Simulation summary

InGaZnO4 (amorphous, low density, 5.53 g/cm³), nearest metal to an H on metal at an O vacancy holding one H (charge +1) | HSE06 on r2SCAN geometries (remark: such values missed their lab check; a learned potential made the glass; some sites include a lasting rearrangement of the glass) | greatest absolute value of e²qQ/h (C_Q) for ⁷¹Ga among 14 such sites occupied by gallium 31.9 MHz | SD (1σ) of absolute ⁷¹Ga C_Q values (14 Ga sites) 6.9 MHz | size of the quadrupole coupling C_Q of ⁷¹Ga (mean over the 11 sites where it's bonded to 3 O and 1 H) 18.2 MHz | size of the quadrupole coupling C_Q of ⁷¹Ga (mean over the 3 sites where it's bonded to 4 O and 1 H) 18.0 MHz
methylated amorphous SiO2 (a model of SiOCH), with 2.8 Si-CH3 and 1.4 OH per nm², bis(acetylacetonato)dicarbonylruthenium adsorbed, 1.45 nm² cell | transition-state theory on rev-vdW-DF2//r2SCAN+rVV10 (remark: not checked against measurements; one patch of a glass that a learned potential made; the slab may have a lower form) | Arrhenius activation energy of molecular desorption at 250 °C 0.86 eV | common logarithm of k_des in s⁻¹ for the molecularly adsorbed species leaving intact at 150 °C 9.5 | common logarithm of k_des in s⁻¹ for the molecularly adsorbed species leaving intact at 250 °C 11.5 | common logarithm of k_des in s⁻¹ for the molecularly adsorbed species leaving intact at 350 °C 12.8
reaction Ru(cymene)(chd)* → Ru(cymene)* + chd* on Ru(10-15), chd: 1,3-cyclohexadiene, cymene: p-cymene | harmonic transition-state theory on RPBE//rev-vdW-DF2 | lg(k_fwd/s⁻¹) at 200 °C 10.9 | lg(k_fwd/s⁻¹) at 300 °C 11.4 | lg(k_fwd/s⁻¹) at 400 °C 11.7 | log10 of the site-normalized backward rate constant in s⁻¹ at unit coverages, 300 °C 2.7 | log10 of the reactive sticking probability at 300 °C 0.0
freestanding (-101)-oriented monoclinic HfO2 (P21/c) thin film with a thickness of 6 cation layers, nothing adsorbed on either face | r2SCAN on r2SCAN+rVV10 geometries (remark: not checked against measurements) | E_surf (mean of both faces) 1.58 J/m2 | relative energy ΔE referenced to monoclinic P21/c bulk 571.6 meV per cation | unsigned vacuum potential jump ΔV_vac between opposite faces 0.00 eV
Si (silicon), Ir(i) center, μ_tot(q = +1) = 0 μB, μ_tot(q = 0) = 1 μB | HISS + one-dimensional multiphonon theory with HSE06 coupling (remark: the spin is unsure; such values missed their lab check badly, and real capture can be far faster) | σp (direct multiphonon, 300 K, q = 0) 2.7e-18 cm²